First-principles data

r2SCAN gives Cu4ScGd in Pmma, No. 51 (remark: doubtful: it includes the strain energy of another functional's geometry) a ΔE relative to the Pmna configuration of -7.292 meV atom⁻¹.